Task: estimate the PBE+D3(BJ) result for ordered MoSnS3.5Se0.5 (space group P3m1) (remark: doubtful).
Answer: c 24.07 Å